At the G0W0@r2SCAN level, Sr$_3$Ga$_2$O$_6$ (space group I4/mmm) (start: r²SCAN) shows a smallest vertical quasi-particle gap at the G₀W₀ level with an r²SCAN reference of 4.17 eV and a ΔE$_g$ (direct minus fundamental, G0W0 from r²SCAN) of 0.74 eV.